First-principles data

cubic Pb4Se3S (space group Pm-3m) by r2SCAN+SOC (remark: doubtful: it includes the strain energy of another functional's geometry) → ΔH_mix relative to PbSe (Fm-3m) and PbS (Fm-3m) 9.262 meV/atom